Ba2PrOsO6 (C2/m)
functional: r²SCAN
remark: without scattering by spins
r2SCAN phonon thermal conductivity in the a direction at 300 K from Boltzmann transport theory: 1.88 W m-1 K-1
r2SCAN lattice thermal conductivity κL in the b direction at 300 K from the phonon Boltzmann equation: 1.75 W m-1 K-1
lattice thermal conductivity along the c axis at 300 K (BTE, r2SCAN): 1.93 W m-1 K-1
direction-averaged phonon thermal conductivity of the isotopically pure crystal at 300 K from the Boltzmann transport equation with r2SCAN: 1.87 W m-1 K-1
phonon thermal conductivity κph in the direction where it is highest, from the Boltzmann equation with r2SCAN at 300 K: 1.96 W m-1 K-1

La2ON (R-3m)
functional: r2SCAN, harmonic
softest optical mode frequency at the Γ point (r2SCAN, negative for an unstable mode): 97 cm⁻¹
highest zone-centre mode frequency from r²SCAN, neglecting LO–TO splitting: 376 cm⁻¹
lowest wavenumber of the cell-doubling phonons calculated with r2SCAN (negative if imaginary): 68 cm⁻¹
phonon ω_min (r2SCAN, negative if imaginary, else 0): 0 cm⁻¹
highest phonon frequency calculated with r2SCAN: 378 cm⁻¹
average phonon frequency ⟨ω⟩ calculated with r2SCAN: 207 cm⁻¹